## SiO2/relaxed Si0.25Ge0.75(001), Ge dangling bond (backed by two Si and one Ge) (charge 0; spin moment 1 μB; 0.9 Å into the Si0.25Ge0.75 from the interface; nearest its centre are Ge at 0.0 Å, Si at 2.4 Å and Si at 2.4 Å) in a stack
PBEsol on HSE06 geometries results
remark: atoms' shifts narrowly missed their lab check; one small model of the interface; the alloy is an ordered stand-in
initial-state contribution to the defect-induced Ge 2p binding-energy shift of an atom 0.0 Å from the defect's center: 0.00 eV
defect-induced Si 2p core-level binding energy shift (initial-state approximation, mean of 2 atoms at 2.4 Å from the defect centre): 0.00 eV
initial-state contribution to the defect-induced Ge 2p binding-energy shift of an atom 2.5 Å from the defect's center: -0.01 eV
initial-state contribution to the defect-induced O 1s binding-energy shift of an atom 3.2 Å from the defect's center: -0.01 eV
defect-induced O 1s core-level binding energy shift (initial-state approximation, mean of 2 atoms at 3.3 Å from the defect centre): 0.00 eV
initial-state contribution to the defect-induced O 1s binding-energy shift of an atom 3.6 Å from the defect's center: -0.01 eV